a Si vacancy with added 3 H near the interface of Si4O5N2 on Si(001) (1.0 Å into the Si from interface 1) was studied in DFT-HSE06 (remark: one site in one model; not checked against measurements), where its binding energy (positive if bound) relative to 3 separate atoms of interstitial H 5.5 Å into the Si (Fermi level at the VBM of Si) equals 4.11 eV, its binding energy (positive if bound) relative to 3 separate atoms of interstitial H 5.5 Å into the Si (Fermi level at mid-gap of Si) equals 5.63 eV and its binding energy (positive if bound) relative to 3 separate atoms of interstitial H 5.5 Å into the Si (Fermi level at the CBM of Si) equals 5.65 eV.